First-principles data

IrAsSe (P2_13, no. 198) was studied in r2SCAN meta-GGA, where its Se 4p electron count per atom (filled states) equals 4.2 and its band center ε_4p − E_VBM of occupied Se states equals -3.92 eV. Within r2SCAN meta-GGA, Ti2MoFe (Pmma) is found to have a g(E_F) of 0.99 per eV per atom.